Within HSE06 ΔSCF on r²SCAN geometries, the H_i defect in 2H-tungsten diselenide (2H polytype, at the measured lattice, charge +1, atom: W with 1 H at 1.91 Å and 6 Se at 2.52 to 2.55 Å, 1.9 Å from the defect) (remark: such values missed their lab check, which had only other elements) is found to have a W 4f core-level shift relative to the perfect crystal of 0.73 eV.
The C_S defect in 2H-tungsten disulphide (P6_3/mmc, no. 194) (2H polytype, at the measured lattice, charge -2, atom: W with 1 C at 2.03 Å and 5 S at 2.41 to 2.43 Å, 2.0 Å from the defect) was studied in HSE06 ΔSCF on r²SCAN geometries (remark: such values missed their lab check, which had only other elements), where its W 4f core-level shift relative to the perfect crystal equals -1.19 eV.